Within TASK on r2SCAN geometries, calcium-doped GaAs (F-43m) with a dopant concentration of 6.9×10²⁰ atoms/cm³ (3.12% of the gallium replaced) (periodic neutral impurities, r2SCAN lattice of the undoped host, spin-orbit coupling neglected) (remark: the same calculation in HSE06 missed its lab check) is found to have an optical band gap widening of the undoped host with the same number of holes in the rigid-band model of 0.421 eV, a Drude effective mass for an equal density of holes in the rigid bands of the undoped host of 0.400 m_e and an unscreened plasma energy Ep for an equal density of holes in the frozen band structure of the undoped crystal of 1.54 eV.
Within HSE06 on r2SCAN geometries, silicon-doped InSb (F-43m) with a dopant concentration of 9.0×10²⁰ atoms/cm³ (6.25% of the indium replaced) (neutral dopant repeated periodically, cell clamped at the dopant-free r2SCAN+rVV10 lattice, SO coupling ignored) (remark: this method missed its lab check) is found to have an optical band gap widening of the undoped host with the same number of electrons in the rigid-band model of 1.222 eV, an optical effective mass m*_opt from rigidly filling the undoped host's conduction band with as many electrons of 0.201 m_e and an unscreened ħω_p (undoped host, rigid bands, same electron concentration) of 2.49 eV.